Computed values

[ωB97M-V//ωB97X-D3(BJ)] H⁺ elimination from C2H5⁺ in vacuum to yield C2H4, parent molecule: ethyl radical (remark: not checked against measurements): dissociation energy at 0 K = 6.99 eV
[HSE06+rVV10 on r²SCAN+rVV10 geometries] single W atom on freestanding pristine monolayer 1T-PtSe2 (remark: not checked against measurements): through-sheet diffusion barrier from where the atom lands = 0.65 eV, energy barrier for passing through the monolayer from its lowest-energy site = 0.91 eV
[r²SCAN ΔSCF on r²SCAN+rVV10 geometries] bare W(110) slab, surface W atom (bonded to H and 10 W, and to S of the adsorbate; 0.1 Å above the adsorbate-free surface's top heavy atom) beside reacted MeSH (split into CH3S (on W) and H (on W)), coverage 0.88 per nm² (remark: its lab check passed, but had no case like this; other products may be lower): Fermi-referenced W 4f7/2 XPS binding energy calibrated to a single measured peak = 31.33 eV, ΔE_B(W 4f7/2) relative to the substrate line = -0.06 eV, initial-state contribution to the W 4f7/2 core-level shift relative to the substrate peak = 0.10 eV, final-state contribution to the W 4f7/2 core-level shift relative to the substrate peak = -0.16 eV
[PBE0-D3(BJ)//ωB97X-D3(BJ)] formation of the CO⁺/Fe(CO)3(PH3)⁻ ion pair in electron collisions with free Fe(CO)4(PH3) molecules (remark: not checked against measurements): thermochemical reaction threshold ΔE(0 K) = 13.94 eV
[hybrid DFT (HSE06)] zincblende CSi, Ni on the C site (Ni_{C}), charge +2, Ni relaxed off the site, like an interstitial beside a vacancy (remark: from a small supercell, whose images affect the defect strongly): on-site spring constant k_min of nickel in the most compliant direction = 11.3 eV/Å², on-site force constant of Ni along the intermediate principal axis = 17.8 eV/Å², on-site force constant of Ni along the stiffest direction = 17.8 eV/Å²
[rev-vdW-DF2 with HSE06 band edges] GaInO4Zn (space group R3m, No. 160), vanadium on the Ga site, with the pure elements as reservoirs (remark: not checked against measurements): ΔH_f (E_F = E_VBM + E_g/2) = -2.29 eV, equilibrium charge state for a mid-gap Fermi level = 2 e
[LAK on r²SCAN geometries] amorphous Ga-Zn-O with Ga:Zn = 1:2, Zn atom (bonded to 4 O; 3.45 Å from the defect) at an O vacancy holding one H (charge +1; as H on metal; the missing O was bonded to 2 Ga and 1 Zn; nearest metals Ga at 1.8 Å, Zn at 1.9 Å, Zn at 2.5 Å, Ga at 3.2 Å and Zn at 3.6 Å) (remark: such values missed their lab check; a learned potential made the glass; includes a lasting rearrangement of the glass): ⁶⁷Zn quadrupolar coupling constant C_Q = -17.8 MHz
[LC-ωPBE-D3(BJ)/SMD//B3LYP-D4] wet-etch step in which HF and H3O⁺ in water jointly break the Al-O bond of the Al2O3 cluster model AlF2(H2O)-OAl(OH)2(H2O), 3 further explicit waters, etchant at 1 mol/L, its parts already together, a path on which the metal first binds the new group (remark: this method missed its lab check; includes the metal's uptake of water; the metal may hold too few waters; forms with a further bridge, which can be much lower, were left out): reactant-complex free energy at 25 °C, referenced to the free reactants = -41.2 kJ/mol, free energy of the Al–F bond-forming transition state TS1 relative to the isolated reactants at 25 °C = -1.4 kJ/mol, G_rel of the intermediate after coordination of a new non-water ligand to the metal and before bond cleavage (25 °C, reference: separated reactants) = -66.2 kJ/mol, ΔG‡(TS2) with respect to the separated reactants for Al–O bond scission at 25 °C = -30.3 kJ/mol, G(product complex) − G(separated reactants) at 25 °C = -37.8 kJ/mol